Computed values

AlB2-type MgB2, uniaxial [0001] strain of -1.6% by vdW-DF-cx -> N(E) within ~0.2 eV of E_F 0.235 states/eV per atom, mean carrier speed at the Fermi energy 8.356 10⁵ m/s, strain-induced change in total energy 2.318 meV atom⁻¹, uniaxial stress σ (positive in tension) -4.776 GPa
rocksalt NbC by PW91 -> N(E) within ~0.2 eV of E_F 0.364 states/eV per atom, mean carrier speed at the Fermi energy 8.138 10⁵ m/s
ordered W0.875Mo0.125 (Pm-3) by DFT (PBEsol) (remark: doubtful) -> N(E) within ~0.2 eV of E_F 0.326 states/eV per atom
PtAg (P4/mmm), at the lattice parameters of PtZn by r2SCAN meta-GGA -> N(E) within ~0.2 eV of E_F 0.675 states/eV per atom, mean carrier speed at the Fermi energy 5.225 10⁵ m/s, second-order elastic constant C11 340.7 GPa, second-order elastic constant C12 315.6 GPa, second-order elastic constant C13 350.9 GPa, second-order elastic constant C33 345.6 GPa